Calculated properties

With PET-OMAD-S (machine-learned potential), we obtain for magnesium selenide (MgSe) (space group #36) a Debye temperature ΘD from the average sound velocity of 210.4 K. Calculations on TiSiC2 (space group P3m1) with DFT (PBEsol) yield a Debye temperature ΘD from the average sound velocity of 685.0 K. Calculations on HgZn2Te3 (space group #119) with DFT (PBEsol) yield a Debye temperature ΘD from the average sound velocity of 186.5 K. With DFT (PBEsol), we obtain for LiGa2 (space group #225) (in the AuGa2 lattice) a Debye temperature ΘD from the average sound velocity of 63.14 K. Calculations on ordered Ge0.75Si0.25 (space group #156) (biaxial ε∥ = -3%, (0001) plane) with DFT (PBEsol) yield a Debye temperature ΘD from the average sound velocity of 391.3 K. With DFT (PBEsol), we obtain for Pt (space group Fm-3m) a Debye temperature ΘD from the average sound velocity of 240.0 K. Experiment gives it a Debye temperature of 230 K (moderate-temperature value). With DFT (PBEsol), we obtain for AgNO3 (space group R-3c) a Debye temperature ΘD from the average sound velocity of 216.1 K. Calculations on tetragonal diplatinum silicide with DFT (PBEsol) yield a Debye temperature ΘD from the average sound velocity of 287.9 K. With PET-OMAD-S (machine-learned potential), we obtain for Rb4IF3 (space group #221) a Debye temperature ΘD from the average sound velocity of 175.9 K. With DFT (PBEsol), we obtain for ordered Ga0.5Al0.5As (space group #166) a Debye temperature ΘD from the average sound velocity of 255.2 K. With DFT (PBEsol), we obtain for Mo3Ag (space group #221) a Debye temperature ΘD from the average sound velocity of 405.9 K. Calculations on Mo2SbP (space group P-6m2) with DFT (PBEsol) yield a Debye temperature ΘD from the average sound velocity of 451.4 K. With PET-OMAD-S (machine-learned potential), we obtain for indium (In) (space group #64) a Debye temperature ΘD from the average sound velocity of 154.5 K. Experimentally, In (I4/mmm) has a Debye temperature of 109 K (0 K, calorimetric). Calculations on SrGaGeH (space group #156) (biaxial ε∥ = +3%, (0001) plane) with DFT (PBEsol) yield a Debye temperature ΘD from the average sound velocity of 337.1 K. With DFT (r2SCAN), we obtain for TiRhAl2 (space group #156) a Debye temperature ΘD from the average sound velocity of 444.9 K. With PET-OMAD-S (machine-learned potential), we obtain for GaAl2PN2 (space group #8) a Debye temperature ΘD from the average sound velocity of 635.4 K. Calculations on L10 PdZn with DFT (PBEsol) yield a Debye temperature ΘD from the average sound velocity of 330.9 K. Calculations on L10 PtZn (space group P4/mmm) with DFT (PBEsol) yield a Debye temperature ΘD from the average sound velocity of 304.2 K. With DFT (PBEsol), we obtain for GaAl2N2As (space group I-4m2) a Debye temperature ΘD from the average sound velocity of 489.7 K. With DFT (PBEsol), we obtain for KNbO2 (space group #194) a Debye temperature ΘD from the average sound velocity of 599.9 K. Calculations on wurtzite GaN (space group P63mc) (-1.5% biaxial strain in the (0001) plane) with DFT (PBEsol) yield a Debye temperature ΘD from the average sound velocity of 616.9 K. As measured, unstrained GaN (wurtzite, P63mc) has a Debye temperature of 600 K. Calculations on hexagonal zinc telluride (space group #186) with DFT (PBEsol) yield a Debye temperature ΘD from the average sound velocity of 222.8 K. Experiment gives ZnTe (F-43m) a Debye temperature of 223 K. With DFT (PBEsol), we obtain for HfWSi (space group P3m1) a Debye temperature ΘD from the average sound velocity of 225.1 K. With DFT (PBEsol), we obtain for hcp ruthenium (space group #194) (external pressure of 3 GPa) a Debye temperature ΘD from the average sound velocity of 582.6 K. Experiment gives Ru (P63/mmc) at ambient pressure a Debye temperature of 600 K (0 K). With DFT (PBEsol), we obtain for TaMoC2 (space group #164) a Debye temperature ΘD from the average sound velocity of 627.1 K. With DFT (PBEsol), we obtain for CdMgSSe (space group #160) a Debye temperature ΘD from the average sound velocity of 228.4 K. With DFT (PBEsol), we obtain for cadmium germanium nitride (CdGeN2) (space group #166) a Debye temperature ΘD from the average sound velocity of 479.7 K. With DFT (PBEsol), we obtain for CuTaW2 (space group P4mm) a Debye temperature ΘD from the average sound velocity of 340.1 K. With DFT (PBEsol), we obtain for AlCu (space group P63/mmc) a Debye temperature ΘD from the average sound velocity of 431.2 K. Calculations on ordered In0.5Ga0.5N (space group #156) with DFT (PBEsol) yield a Debye temperature ΘD from the average sound velocity of 460.5 K. With DFT (PBEsol), we obtain for hexagonal tantalum diboride (external pressure of 9 GPa) a Debye temperature ΘD from the average sound velocity of 686.4 K. Experiment gives TaB2 (P6/mmm) at ambient pressure a Debye temperature of 545 K. Calculations on GaAl2P2As (space group #8) with PET-OMat-S (machine-learned potential) yield a Debye temperature ΘD from the average sound velocity of 435.8 K.